DFT results

[r²SCAN on r²SCAN+rVV10 geometries] amorphous HfO2 with 6.7 F atoms/nm², O atom (bonded to C, and to Hf of the surface) of intact adsorbed acetic acid, coverage = 0.84/nm2 (remark: one small patch, and a learned potential made the glass; the surface is metastable, as it has a lower form; at best metastable, as a reacted form is lower; a bond of the surface opens): ground-state partial charge on O from Bader analysis = -1.26 e, Bader charge of O with the core hole (hole charge included) = -0.72 e, Bader electrons gained by the adsorbate upon core-hole creation (overestimates the charge transfer) = 0.15